First-principles data

The reaction Si-CH3 + H2S → Si-SH + CH4 of one molecule with one Si-CH3 bond in hydrogenated amorphous silicon carbonitride (SiCN:H) with 39% H (modelled as Si36N22C28H54) (at one 1.87 Å bond picked as typical, with the attacked Si bonded to 1 H and 3 C, and the leaving C to 3 H and 1 Si at angles of 105°, 113° and 114° to the bond, with the molecule beside it, before it reacts) was studied in r²SCAN+rVV10 (remark: the glass is a bond-switching model), where its separation between the Si under attack and the departing C equals 1.88 Å, its Si(attacked)–S(molecule) distance equals 4.01 Å, its distance between the S of the molecule and the transferred H equals 1.34 Å and its distance between the leaving C and the transferred H equals 2.62 Å.
Within r²SCAN+rVV10, the reaction Si-C + H2 → Si-H + H-C of one molecule with one Si-C bond in H-free amorphous silicon oxycarbide with 9 at.% C (Si42C10O64 model) (at one 1.98 Å bond picked for a low transition state and for a low product, with the attacked Si bonded to 3 O and 1 C, and the leaving C to 4 Si at angles of 108°, 108° and 120° to the bond, in the product) (remark: the glass is a bond-switching model) is found to have a separation between the Si under attack and the departing C of 3.85 Å, a separation between the Si under attack and the incoming molecule's attacking H of 1.45 Å, an internuclear distance r between the attacking and transferred H atoms of the molecule of 3.79 Å and a distance between the leaving C and the transferred H of 1.10 Å.